Computed values

DFT (r2SCAN) predicts that the (100) surface plane of orthorhombic HfPtZn (space group Cmcm, orthorhombic) (4.3 Å thick) (remark: doubtful) has a N(E) within ~0.2 eV of E$_{F}$ of 0.623 states/eV per atom. hybrid DFT (HSE06) gives orthorhombic CaAg$_{2}$Ga (space group Pnma, orthorhombic) a N(E) within ~0.4 eV of E$_{F}$ of 0.273 states/eV per atom. rMS-RPBEl predicts that a neutral vacant molybdenum site in monoclinic Zr$_{2}$WMoC$_{4}$ (space group P2/m, monoclinic) (32-site supercell, all Δμ = 0 relative to the elemental phases) (remark: doubtful: it includes the strain energy of another functional's geometry) has a defect formation energy of 4.31 eV. hybrid DFT (HSE06) gives silver at the titanium position (13-fold site) in monoclinic ZrTi$_{4}$Ir (space group C2/m, monoclinic) (1/24 substitution) a N(E) within ~0.4 eV of E$_{F}$ of 0.609 states/eV per atom.